DFT results

## RbTlS5 [Cm], neutral S vacancy (site 1 of 3), 28-atom cell
DD-RSH-CAM results
calculated width of the largest electronic gap close to EF: 3.512 eV
calculated energy separation between the highest filled and lowest empty states: 3.512 eV

## CuAl2Se3I [Cm], (010) facet, 7.8 Å film
r²SCAN results
surface formation energy: 0.47 J m-2

## Ba2NbMoO6 [Fm-3m]
r²SCAN results
unit-cell parameter a: 8.206 Å

## MgZrPd [P31m], Ta substituting for Zr, 1 in 9
GGA-PBEsol results
electronic density of states near the Fermi level (within about 0.4 eV): 0.855 states/eV per atom

## EuTl3 [Pm-3m], (111) surface, 8.2 Å film
r²SCAN results
total magnetic moment per atom: 1.84 μB per atom

## Ca3Ag2 [P4/mbm], (100) facet, 8.0 Å film
r²SCAN+SOC results
work function: 2.87 eV

## Pt5Cu4 [I4/mmm], (110) facet, 11.4 Å film
WC results
electronic density of states near the Fermi level (within about 0.2 eV): 0.998 states/eV per atom

## Lu5Si3 [P6_3/mcm]
MVS results
electronic density of states near the Fermi level (within about 0.4 eV): 0.401 states/eV per atom

## Ag4Cu [P4/mmm], (110) facet, 6.1 Å film
r²SCAN+D3(BJ) results
work function: 4.39 eV

## La2CoAg [P2_1/m]
MS-B86bl results
remark: doubtful: it includes the strain energy of another functional's geometry
formation energy from the elements: -0.15 eV per atom

## MgZrSb [I4/mmm], (001) facet, 22.1 Å film
GGA-PBEsol results
surface formation energy: 0.61 J m-2

## VMoMn2Co12 [Imm2]
GGA-PBEsol results
remark: doubtful
formation energy from the elements: -0.06 eV per atom

## CsCNSe [Pnma], (010) surface, 6.3 Å film
GGA-PBEsol results
electron affinity: 1.49 eV

## RuCoCu2 [P4/mmm]
HSE06 results
total magnetic moment per atom: 0.83 μB per atom

## ZrPtZnIn [F-43m]
GGA-PBEsol results
formation energy from the elements: -0.57 eV per atom

## MoWSb3 [Cm]
r²SCAN results
average distance from Mo to its 8 nearest neighbors: 2.806 Å
average distance from W to its 8 nearest neighbors: 2.805 Å

## MgSc4C2S [P-6m2], (11-20) facet, 6.7 Å film
HSE06 results
calculated band gap Eg: 0.00 eV

## Ba2Ir2BSn2 [C2/m], Sb substituting for Sn, 1 in 8
vdW-DF-C09 results
electronic density of states near the Fermi level (within about 0.4 eV): 0.427 states/eV per atom

## MoFe3Ir12 [P4/mmm]
r²SCAN results
remark: not the ground state
electronic density of states near the Fermi level (within about 0.4 eV): 0.764 states/eV per atom
degree of spin polarisation around EF: 20.28 %
maximum atom-resolved spin moment: 3.255 μB

## tetragonal NaBH4 [P4_2/nmc], point defect Ga_B, 1 in 8
r²SCAN results
unit-cell parameter a: 4.369 Å
unit cell dimension c: 5.839 Å
avg. dopant–NN distance (4 neighbors): 1.563 Å
ΔV/V (per-atom volumes): 5.800 %

## post-titanite CaGe2O5, point defect Mn_Ca, 1 in 4
LDA results
remark: doubtful: it includes the strain energy of another functional's geometry
ΔE_sub: 4.63 eV

## YScAl4N6 [Pm]
r²SCAN results
remark: doubtful: it includes the strain energy of another functional's geometry
formation energy from the elements: -1.44 eV per atom

## Y4AgIn [P4/mmm]
LDA results
electronic density of states near the Fermi level (within about 0.4 eV): 1.227 states/eV per atom

## Zr2RuPd [P4/mmm], (110) facet, 9.1 Å film
GGA-PBEsol results
work function: 4.04 eV